## IrSbS (space group Pbca), Se_S, at the defect's most favorable μ limit
r²SCAN with HSE06 band edges results
formation energy for E_F in the middle of the band gap: 0.11 eV

## 2H-indium monoarsenide, O_As, at the defect's most favorable μ limit
r²SCAN+rVV10 with HSE06 band edges results
formation energy for E_F in the middle of the band gap: 1.43 eV

## Rb2Na3ReO6 (space group C2/m), Rb vacancy, in the growth that favours it most
r²SCAN with HSE06 band edges results
formation energy for E_F in the middle of the band gap: 0.93 eV

## Ag3PSe4 (space group Pmn21), Sr_Ag, 2a site, fractional coordinates 0, 0.16, 0, growth limit where the defect forms most readily
r²SCAN with HSE06 band edges results
formation energy for E_F in the middle of the band gap: 1.31 eV

## SnMgAg2S4 (space group P-42m), N_S, at the defect's most favorable μ limit
r²SCAN with HSE06 band edges results
formation energy for E_F in the middle of the band gap: 3.44 eV

## 1T-hafnium(IV) selenide (space group P-3m1), Sc_Hf, at the defect's most favorable μ limit
r²SCAN+rVV10 with HSE06 band edges results
formation energy for E_F in the middle of the band gap: -0.02 eV

## titanium(IV) oxide(B), Li_i, at the defect's most favorable μ limit
r²SCAN with HSE06 band edges results
remark: further charges may be stable
formation energy for E_F in the middle of the band gap: -1.40 eV

## MgZn4S5 (space group P3m1), Zn on Mg's site, site 1a at 0 0 0.2, in the growth that favours it most
r²SCAN with HSE06 band edges results
remark: Its formation energy is below zero at every Fermi level, so either the crystal takes up this defect in bulk, or a competing phase that would limit it isn't listed
formation energy for E_F in the middle of the band gap: -0.11 eV

## cotunnite hafnium(IV) oxide (space group Pnma), Hf_i, at the defect's most favorable μ limit
r²SCAN with HSE06 band edges results
remark: further charges may be stable
formation energy for E_F in the middle of the band gap: 5.74 eV

## Ca5SrO6 (space group C2/m), V_Sr, at the defect's most favorable μ limit
r²SCAN with HSE06 band edges results
formation energy for E_F in the middle of the band gap: 0.30 eV

## burpalite (ZrCaNa2Si2O7F2), Li_Ca, at the defect's most favorable μ limit
r²SCAN with HSE06 band edges results
remark: further charges may be stable
formation energy for E_F in the middle of the band gap: 0.22 eV

## CuSbS3 (space group R-3), N_S, at the defect's most favorable μ limit
r²SCAN+rVV10 with HSE06 band edges results
formation energy for E_F in the middle of the band gap: 3.65 eV